Calculated properties

With r²SCAN+rVV10, we obtain for a gain peak (mostly the O-H stretch of OH bonded to Mo) in the infrared difference spectrum (after less before, reacting groups only, field normal to the surface, 20 cm-1 line width) of the step O-MoCl4* + H2O + H2O → O-MoCl3(OH)* + HCl + H2O (earlier: MoCl5 binds at O-H and loses Cl as HCl) on Q³ α-cristobalite SiO2(101) surface (4.9 SiOH nm⁻²) (1.6 nm² supercell) (remark: not checked against measurements; the product may have lower forms) a ΔIIR gained per cell (equal-height single line) of 9.4 km/mol.

Calculations on a Si_{i} center in α-As2Te3 with r²SCAN+rVV10 with HSE06 band edges (remark: a lower state may be missing; the guest may have taken a host atom's site; spin-orbit coupling matters here, and is left out; this method missed its lab check) yield a trap level Et − Ev (+2/0) of 0.49 eV and a trap depth Ec − Et (+2/0) of 0.27 eV.